Task: estimate the rev-vdW-DF2 result for the surface reaction WHBr_ads → WBr_ads + H_ads on single-crystal W(110).
Answer: d(W–H) at the transition state for the bond being cleaved 2.88 Å, rigid-slab imaginary frequency at the first-order saddle point, given as a positive number 683 1/cm, net adsorbate charge at the transition state from Bader analysis -0.57 e and ZPE difference between transition state and initial state -0.06 eV